The neutral F vacancy (VF) (2-fold site) in TlAlF$_{4}$ (thallium tetrafluoroaluminate) (C2/c) (24-site supercell, all Δμ = 0 relative to the elemental phases) was studied in LDA (remark: doubtful: it includes the strain energy of another functional's geometry), where its formation energy equals 7.00 eV.
Within GGA-PBEsol, Sc$_{4}$InGeC$_{2}$ (P-6m2) is found to have an electronic density of states near the Fermi level (within about 0.2 eV) of 0.465 states/eV per atom, a G$_{Hill}$ of 65.69 GPa, a Young's modulus (Voigt–Reuss–Hill average) of 161.2 GPa, an elastic stiffness constant C$_{11}$ of 201.3 GPa, an elastic stiffness constant C$_{12}$ of 60.46 GPa and an elastic stiffness constant C$_{13}$ of 40.17 GPa.
The (100) facet of YNi$_{2}$Sb$_{2}$ (P4/nmm) (film 4.4 angstroms in thickness) was studied in GGA-PBEsol, where its specific surface energy equals 0.78 J/m2.
A substitutional Te impurity at the Sb site (TeSb) (next to 4 Al) in GaAl$_{3}$Sb$_{4}$ (Amm2) (site fraction 1/16) was studied in WC (remark: doubtful: it includes the strain energy of another functional's geometry), where its energy of substitution equals 0.43 eV.
Within GGA-PBEsol, the (100) facet of ScSnTe (P4/nmm) (film 10.1 angstroms in thickness) is found to have an electronic density of states near the Fermi level (within about 0.2 eV) of 0.594 states/eV per atom.
Within vdW-DF, the (110) facet of CoPt$_{3}$ (Pmmm) (film 4.4 angstroms in thickness) is found to have a magnetic moment per atom of 0.75 μ_B/atom.
Within BEEF-vdW, a substitutional In impurity at the Si site (InSi) (next to 4 C) in Sn$_{2}$Si$_{3}$C$_{2}$Ge$_{3}$ (I-4m2) (site fraction 1/15) (remark: doubtful: it includes the strain energy of another functional's geometry) is found to have an energy of substitution of -1.15 eV.
Within GGA-PBEsol, the (110) surface of CrIrGa2 (Fm-3m) (10.7 Å film) is found to have an electronic density of states near the Fermi level (within about 0.2 eV) of 0.433 states/eV per atom, a spin polarisation in the vicinity of the Fermi level of -5.09 % and a largest single-site spin moment (m$_{max}$) of 3.153 Bohr magnetons.
Within r²SCAN, a substitutional Mg impurity at the Al site (MgAl) (site 1 of 2) in In$_{2}$Al$_{3}$N$_{5}$ (C2) (site fraction 1/9) is found to have a unit-cell parameter a of 10.34 Å, a length of lattice vector b of 4.644 Å, a lattice constant c of 7.308 Å, a mean dopant-site bond length (CN = 4) of 2.068 Å and a volumetric strain based on volume per atom of 1.650 %.
Sc$_{5}$RhGa$_{4}$ (P4/mmm) was studied in GGA-PBEsol (remark: doubtful), where its electronic density of states near the Fermi level (within about 0.2 eV) equals 0.447 states/eV per atom.
Within HSE06, a neutral O interstitial (O$_{i}$) in AgBiW$_{2}$O$_{8}$ (silver bismuth tungstate) (C2/m) (periodic cell with 24 atoms) is found to have a calculated largest E$_{g}$ near the Fermi energy of 3.750 eV and a calculated gap between the highest occupied and lowest unoccupied levels of 3.750 eV.
Within HSE06, Pt8PdCu2 (C2/m) is found to have an electronic density of states near the Fermi level (within about 0.4 eV) of 0.751 states/eV per atom.